Simulation summary

formula; symmetry; system; theory; remark; result
6-atom gold cluster on the bare (001) face of β-Mo2N; -; lowest-energy geometry found, no chemical reaction with the support; r²SCAN+rVV10; "this method missed its lab check; the slab's magnetism may be an artefact; the flat form isn't level"; "cluster binding energy per atom vs. separated adatoms on the surface (positive = bound) -0.06 eV; detachment energy of one atom to an isolated adatom -0.64 eV; formation energy per atom with respect to bulk metal -0.11 eV; E_bind per atom, free-atom reference (positive = stable) 3.93 eV; fragmentation energy into adsorbed clusters of 4 and 2 atoms 1.68 eV; fragmentation energy into adsorbed clusters of 3 and 3 atoms 0.78 eV"
BAs; F-43m; perfect screw dislocation, Burgers vector 1/2⟨110⟩, line along ⟨110⟩, core structure: shuffle set, in the middle of a six-membered ring, dipole array with cores 17 Å apart; dielectric-dependent r²SCAN hybrid on r²SCAN geometries; "the same calculation in r2SCAN missed its lab check; the lowest core is split in two, so its energy depends on the cell"; E_core − E_core(lowest structure in r2SCAN) 0.369 eV/Å
the reaction HCO* → CO* + H* on Si-terminated Mo3Si(110); -; -; harmonic transition-state theory on optB88-vdW//rev-vdW-DF2; "the same calculation in rev-vdW-DF2 missed its lab check on barriers; the saddle is mainly another motion than the bond's breaking"; "log10 of the forward rate coefficient in s⁻¹ at 200 °C 9.2; log10 of the forward rate coefficient in s⁻¹ at 300 °C 10.1; log10 of the forward rate coefficient in s⁻¹ at 400 °C 10.7; log10 of the reverse rate coefficient in s⁻¹ per surface site at 300 °C, for unit coverages of the reacting species 4.4"
SiCl4 on clean NiAl(110); -; adsorbed as the whole molecule, 1.08 per square nanometre; vdW-DF2; "the same calculation in r2SCAN+rVV10 missed its lab check; at best metastable, as a reacted form is lower in r2SCAN+rVV10"; adsorption energy E_ads (negative = exothermic) -0.34 eV
pair of neutral Ti and Ta atoms in vacuum; -; Ta → Ti (at rest), vs. E_lab, classical scattering on the repulsive part of V(r), lowest state found; scalar-relativistic r²SCAN; not checked against measurements; "nuclear stopping cross-section εn at an incident energy of 478 eV 625 eV Å²; nuclear stopping cross-section εn at an incident energy of 1434 eV 1220 eV Å²; nuclear stopping cross-section εn at an incident energy of 4780 eV 2320 eV Å²; nuclear stopping cross-section εn at an incident energy of 14341 eV 3730 eV Å²"
interstitial F in amorphous In-Zn oxide (In:Zn = 1:2); -; at a site where it rests at charge -1 as a fluoride ion, with F bonded to Zn at 2.02 Å, Zn at 2.13 Å, Zn at 2.48 Å, Fermi level at the conduction band minimum, against ½F2; DFT-r2SCAN; "a learned potential made the glass; not checked against measurements; one site in one model"; ΔEf (charge -1) -3.03 eV
the gas-phase reaction [InMe2(OH)]2 → 2 InMe2(OH); -; -; ωB97M(2)//PBE0-D3(BJ); not checked against measurements; dissociation enthalpy at 298 K 201.7 kJ mol⁻¹
CHCCHC(C)CHC adsorbed on the Ru(10-11) surface; -; -; rev-vdW-DF2; this method missed its lab check; formation energy (reference species: CH4(g), H2(g)) 6.11 eV